Computed values

According to r²SCAN+rVV10, a gain peak (mostly the antisymmetric C-H stretch of CH3 bonded to N; the 3rd highest in wavenumber of 3 such) in the infrared difference spectrum (after less before, reacting groups only, field normal to the surface, 20 cm-1 line width) of the step O-H* + HfCp(NMe2)3 → O-Hf(NMe2)3* + CpH on low-cristobalite SiO2(101) (single-silanol coverage: 4.9 nm⁻²) (cell area 1.6 nm²) (remark: not checked against measurements; the product may have lower forms) has a height-matched single-line IR intensity gained per simulation cell of 67 km/mol.